Calculated properties

We ran r2SCAN+rVV10 on the reaction [C4H3S]* + Mo(CO)6 → [C4H3S]Mo(CO)5* + CO at a full inhibitor layer of thiophene (bound by thiophene → C4H3S* + ½ H2; 3.9 per nm²) on bare TiN(100) (1.78 nm² cell) (remark: not checked against measurements; other bonds change too) and found that its reaction energy (from the separated reactants to the adsorbed products) is 0.62 eV and its reaction energy (from the separated reactants to the separated products) is 0.47 eV.

We ran optB88-vdW//r2SCAN+rVV10 on the reaction Ru(EtCp)* + H2 → RuH* + EtCpH on amorphous MoO3 with 4.1 OH per nm² (a model of molybdenum's native oxide), carrying the product of O-H* + Ru(EtCp)(dmpd) → O-Ru(EtCp)* + Hdmpd (1.46 nm² surface unit cell) (remark: not checked against measurements; one patch of a glass that a learned potential made; the precursor's own reaction is doubtful) and found that its reaction energy (from the separated reactants to the separated products) is 2.35 eV.

We ran optB88-vdW//r2SCAN+rVV10 on the reaction HfCp(NMe2)3 → C11H22HfN3* + H* (by C-H scission; HfCp(NMe2)3 = (cyclopentadienyl)tris(dimethylamido)hafnium) at a full inhibitor layer of (dimethylamino)dimethyl(octyl)silane (bound by SiMe2(nOct)(NMe2) → SiC11H26N* + CH3*; 1.3 per nm²) on clean W(110) (1.48 nm² surface unit cell) (remark: not checked against measurements) and found that its reaction energy (from the separated reactants to the adsorbed products) is -0.39 eV.

We ran r2SCAN+rVV10 on the reaction MoO2Cl2 → MoO2Cl* + Cl* at a full inhibitor layer of aniline (bound by aniline → C6H6N* + ½ H2; 3.4 per nm²), less one molecule per cell, on bare W-terminated WC(0001) (0.88 nm² surface unit cell) (remark: not checked against measurements; the layer has a lower form) and found that its reaction energy (from the separated reactants to the adsorbed products) is -5.03 eV.

When the reaction MoO2Cl2 → MoO2Cl2* (between the inhibitors) at a full inhibitor layer of butanethiol (bound by BuSH → C4H9S* + ½ H2; 6.5 per nm²), less one molecule per cell, on clean NiAl(110) (0.92 nm² surface unit cell) is calculated with optB88-vdW//r2SCAN+rVV10 (remark: not checked against measurements; the reference layer relaxed to a lower form), the reaction energy (from the separated reactants to the adsorbed products) is -2.01 eV.

When the reaction HfCp(NMe2)3 → Hf(C5H5)(NMe2)2* + NMe2* (HfCp(NMe2)3 = (cyclopentadienyl)tris(dimethylamido)hafnium) on clean Cu(100) (1.01 nm² surface unit cell) is calculated with r2SCAN+rVV10 (remark: not checked against measurements), the reaction energy (from the separated reactants to the adsorbed products, with the surface annealed) is -2.09 eV.

When the reaction [C6H6N]* + Ru(tmm)(CO)3 → [C6H6N]Ru(tmm)(CO)2* + CO (Ru(tmm)(CO)3 = tricarbonyl(trimethylenemethane)ruthenium) at a full inhibitor layer of aniline (bound by aniline + OH* → C6H6N* + H2O; 3.6 per nm²), less one molecule per cell, on wurtzite CoO(0001) with 5.7 bridging OH per nm² (a model of cobalt's native oxide) (1.40 nm² cell) is calculated with rev-vdW-DF2//r2SCAN+rVV10 (remark: not checked against measurements; other bonds change too; this method nearly closes the oxide's gap), the reaction energy (from the separated reactants to the separated products) is 1.98 eV.

We ran rev-vdW-DF2//r2SCAN+rVV10 on the reaction TiBr4 → TiBr4* (between the inhibitors) at a full inhibitor layer of (dimethylamino)trimethylsilane (bound by SiMe3(NMe2) → SiC5H14N* + ½ H2; 1.9 per nm²) on clean Ru(0001) (1.57 nm² surface unit cell) (remark: not checked against measurements; other bonds change too; the inhibitors move aside, over an unknown barrier) and found that its reaction energy (from the separated reactants to the adsorbed products) is -2.19 eV.

When the reaction HfCp(NMe2)3 → Hf(C5H5)(NMe2)2* + NMe2* (opening one of the surface's Si-O bonds; HfCp(NMe2)3 = (cyclopentadienyl)tris(dimethylamido)hafnium) on α-cristobalite SiO2(101) with 4.9 Si-H per nm² (1.63 nm² cell) is calculated with optB88-vdW//r2SCAN+rVV10 (remark: not checked against measurements), the reaction energy (from the separated reactants to the adsorbed products) is -0.12 eV.

When the reaction RuCp2 → Ru(C5H5)* + C5H5* (RuCp2 = bis(cyclopentadienyl)ruthenium) on fluorine-functionalized amorphous Al$_{2}$O$_{3}$ at a coverage of 7.2 F/nm² (1.11 nm² surface unit cell) is calculated with r2SCAN+rVV10 (remark: not checked against measurements; a structure isn't fully relaxed; one patch of a glass that a learned potential made; the slab has a lower form), the reaction energy (from the separated reactants to the adsorbed products) is 1.77 eV.

When the reaction [C5H7O2]* + Hf(NO3)4 → NO3* + [C5H7O2]Hf(NO3)3* at a full inhibitor layer of acetylacetone (enol) (bound by Hacac + OH* → C5H7O2* + H2O; 3.3 per nm²) on OH-terminated amorphous HfO$_{2}$ (6.7 OH nm⁻²) (1.19 nm² surface unit cell) is calculated with rev-vdW-DF2//r2SCAN+rVV10 (remark: not checked against measurements; one patch of a glass that a learned potential made), the reaction energy (from the separated reactants to the adsorbed products) is -0.69 eV.

We ran r2SCAN+rVV10 on the reaction C4H7O* + H2O → butanal + OH* at a full inhibitor layer of butanal (bound by butanal → C4H7O* + ½ H2; 5.4 per nm²) on clean Pt(111) (1.67 nm² surface unit cell) (remark: this method missed its lab check on layers' densities and losses; other bonds change too) and found that its reaction energy (from the separated reactants to the separated products) is 1.83 eV and its desorption energy of the gaseous product is 0.98 eV.

We ran rev-vdW-DF2//r2SCAN+rVV10 on the reaction [C4H9S]* + MoCl5 → Cl* + [C4H9S]MoCl4 at a full inhibitor layer of butanethiol (bound by BuSH + OH* → C4H9S* + H2O; 3.8 per nm²) on Ru(0001) surface covered by disordered RuO$_{2}$ with 3.8 OH/nm² (Ru native-oxide model) (1.57 nm² surface unit cell) (remark: not checked against measurements; its electronic state is in doubt; one patch of a glass that a learned potential made) and found that its reaction energy (from the separated reactants to the adsorbed products) is -1.15 eV and its reaction energy (from the separated reactants to the separated products) is 0.29 eV.

When the reaction HfCl4 → HfCl3* + Cl* at a full inhibitor layer of 3-hexyne (bound by hexyne → C6H9* + ½ H2; 3.2 per nm²) on bare cubic TaN(100), distorted (1.54 nm² surface unit cell) is calculated with optB88-vdW//r2SCAN+rVV10 (remark: not checked against measurements; its electronic state is in doubt; the ideal slab's distortion is peculiar to this cell; the inhibitors move aside, over an unknown barrier), the reaction energy (from the separated reactants to the adsorbed products) is 0.47 eV.

When the reaction CoCp(CO)2 → Co(C5H5)(CO)* + CO* (CoCp(CO)2 = dicarbonyl(cyclopentadienyl)cobalt) at a full inhibitor layer of aniline (bound by aniline → C6H6N* + ½ H2; 2.0 per nm²), less one molecule per cell, on clean Co(0001) (1.47 nm² surface unit cell) is calculated with rev-vdW-DF2//r2SCAN+rVV10 (remark: not checked against measurements), the reaction energy (from the separated reactants to the adsorbed products) is -3.26 eV.

We ran rev-vdW-DF2//r2SCAN+rVV10 on the reaction Ru(acac)2(CO)2 → Ru(acac)(CO)2* + acac* (Ru(acac)2(CO)2 = bis(acetylacetonato)dicarbonylruthenium) on hydroxylated m-ZrO$_{2}$($\bar{1}$11) surface (4.5 bridging OH/nm²) (1.33 nm² surface unit cell) (remark: not checked against measurements) and found that its reaction energy (from the separated reactants to the adsorbed products, with the surface annealed) is -1.65 eV.